{"formula": "Ge2ScGaTe5", "sg": "No. 156", "xc": "r²SCAN", "remark": "doubtful: it includes the strain energy of another functional's geometry", "mixing energy relative to Ge2Ga2Te5 and Ge2Sc2Te5 in the P-3m1 structure [meV atom⁻¹]": -3.010}